Calculated properties

compound & space group & functional & mean longitudinal polar phonon [meV] \\
\hline
rocksalt ZnO & Fm$\bar{3}$m & r2SCAN & 67 \\
PrHo3S6 & P21/m & r2SCAN & 37 \\
tetragonal BeAl$_2$SiN$_4$ & I$\bar{4}$2m & r2SCAN & 115 \\
hexagonal BaAgAs & P6$_3$/mmc & r²SCAN+rVV10 and r²SCAN & 18 \\
skippenite (Bi$_2$TeSe$_2$) & - & r²SCAN+rVV10 and r²SCAN & 17 \\
rhombohedral Ba$_2$AgO$_2$F & R$\bar{3}$m & r2SCAN & 36 \\
trigonal MgZnSeS & P3m1 & r2SCAN & 40 \\
orthorhombic Mg$_3$WN$_4$ & Pmn2$_1$ & r2SCAN & 84 \\
orthorhombic AlScCa2Se5 & No. 36 & r2SCAN & 27 \\
orthorhombic LaInO$_3$ & Pnma & r2SCAN & 59 \\
orthorhombic BaGa$_2$Se$_2$S$_2$ & Cccm & r²SCAN+rVV10 and r²SCAN & 27 \\
rhombohedral Cu$_3$VTeS$_3$ & R3m & r2SCAN & 36 \\
monoclinic ScWN$_3$ & P2$_1$/m & r2SCAN & 80 \\
monoclinic Sn$_2$TeSe$_6$ & C2/m & r²SCAN+rVV10 and r²SCAN & 20 \\
CuPtRhS4 & Imma & r2SCAN & 39 \\
rhombohedral Cu$_3$NbSeS$_3$ & R3m & r2SCAN & 46 \\
chalcostibite-type CuSbSe$_2$ & - & r²SCAN+rVV10 and r²SCAN & 15 \\
Zn2SnSe4 & I-4 & r²SCAN+rVV10 and r²SCAN & 25 \\
tetragonal SiTe$_2$ & I$\bar{4}$2d & r²SCAN+rVV10 and r²SCAN & 25 \\
hexagonal antiperovskite Ba$_3$BiN & - & r²SCAN+rVV10 and r²SCAN & 24 \\
hexagonal antiperovskite Ba3SbN & P63/mmc & r²SCAN+rVV10 and r²SCAN & 26 \\
ZrCoBi & F-43m & r2SCAN & 33 \\
monoclinic Li$_6$AsS$_5$I & Cc & r2SCAN & 39 \\
monoclinic Bi$_2$In$_4$S$_9$ & P2$_1$/m & r²SCAN+rVV10 and r²SCAN & 25 \\
SiTe & C2 & r²SCAN+rVV10 and r²SCAN & 20 \\
hexagonal Zr$_2$N$_2$Se & P6$_3$/mmc & r2SCAN & 61 \\
tetragonal AgInSiSe$_4$ & I$\bar{4}$ & r²SCAN+rVV10 and r²SCAN & 25 \\
Sr6Se5 & C2/m & r²SCAN+rVV10 and r²SCAN & 23 \\
orthorhombic Na$_3$TlO$_2$ & Pnma & r2SCAN & 48 \\
rhombohedral AlH$_3$ & R$\bar{3}$c & r2SCAN & 140 \\
rhombohedral CdZnTeSe & R3m & r²SCAN+rVV10 and r²SCAN & 24 \\
orthorhombic Li$_3$NbO$_4$ & Pmn2$_1$ & r2SCAN & 88 \\